First-principles data

[r2SCAN+U] HfMnO3 (space group Ibca): bulk modulus B = 161 GPa